[HSE06] Lu₂S₂Se (No. 71): min. optical phonon freq. at Γ (imag. as negative) = 60.20 cm-1
[rVV10] Ga₂Se₅ (No. 12): atomic volume = 25.8 Å^3/atom
[HSE06] BaSr₃Ag₄In₄ (No. 6): atomic volume = 29.1 Å^3/atom
[SCAN] In2CO (I-42d) (remark: doubtful: it includes the strain energy of another functional's geometry): formation energy per atom = -0.30 eV per atom
[SevenNet-0 (machine-learned potential)] TaNbMo (No. 139): Hill shear modulus = 23.19 GPa, E_VRH = 67.14 GPa, largest normal-mode wavenumber at the simulation cell's Brillouin-zone center = 165.3 cm-1, formation energy referenced to the P4/mmm phases of TaMo₂ and TaNb₂ = -50.30 meV atom⁻¹, Poisson's ratio ν_H in the Hill approximation = 0.448, longitudinal wave speed c_L in a polycrystal = 4.578 km s⁻¹
[r2SCAN+D3(BJ)] N₂SeS₂O₂ (No. 15), under 0.5 GPa pressure: min. optical phonon freq. at Γ (imag. as negative) = 29.99 cm-1
[N12] LiCaBN2 (I-4m2): K_0 = 66 GPa
[HSE06] Ti3MoC4 (R-3m): density of states within about 0.2 eV of the Fermi energy = 0.185 states/eV per atom, Hill shear modulus = 223.7 GPa, E_VRH = 538.6 GPa, elastic tensor component C11 = 605.1 GPa, elastic tensor component C12 = 142.2 GPa, elastic tensor component C13 = 163.0 GPa
[PET-OMat-S (machine-learned potential)] MgBeSe2 (Cm): formation energy per atom = -0.97 eV per atom
[HSE06] Ba₃Mg₄O₇ (No. 71) (remark: doubtful: it includes the strain energy of another functional's geometry): formation energy per atom = -2.20 eV per atom
[PET-OMAD-S (machine-learned potential)] K₂ZnGeCl₆ (No. 146), under biaxial strain of +3% in the (101̄0) plane: min. optical phonon freq. at Γ (imag. as negative) = 30.22 cm-1
[rSCAN] Hf₂Ti₂O (No. 123), +2% strain along [110], no Poisson relaxation: density of states within about 0.2 eV of the Fermi energy = 0.709 states/eV per atom, energy relative to the unstrained structure = 4.656 meV atom⁻¹, uniaxial stress (tension positive) = 5.071 GPa
[PBEsol] YScSeS (Cm): calculated bandgap = 0.00 eV
[PBE0-1/3] MgAlGaO4 (Cmc21): calculated bandgap = 7.49 eV
[HISS] Sc4Ir2Pt (R-3m): atomic volume = 18.7 Å^3/atom
[MACE-MPA-0 (machine-learned potential)] ScGa₂Zr₃N₆ (No. 12): isotropic aggregate V_S = 4.034 km s⁻¹, Debye temperature derived from elastic moduli = 592.5 K
[r2SCAN] Ge₅HfN₈ (No. 166): crystal density = 7.337 g cm⁻³, ⟨d_NN⟩ = 1.942 Å, lattice parameter along the a axis = 5.934 Å, c = 14.55 Å, average Hf-site bond length (6 nearest neighbors) = 2.120 Å
[LDA] Mg₂Cd₄SeSTe₄ (No. 8): atomic volume = 30.4 Å^3/atom
[PBEsol] RbLaSnBr₆ (No. 149), under biaxial strain of +1% in the (112̄0) plane: calculated E_g^dir = 3.118 eV
[PET-OMat-S (machine-learned potential)] GaAsTe₂ (No. 166): atomic volume = 26.4 Å^3/atom
[PET-OMat-S (machine-learned potential)] NaZnBi (No. 186): formation energy per atom = -0.18 eV per atom
[HSE06] MnNiO₂ (No. 65), under 12 GPa pressure: highest spin magnetic moment among all atomic sites = 4.376 μB
[PET-OMAD-S (machine-learned potential)] Al₄AsS₃ (No. 139): formation energy per atom = -0.58 eV per atom
[BLYP] HfCo₂Ag (No. 123), cell parameters taken from HfCo₂Cu: calculated bandgap = 0.00 eV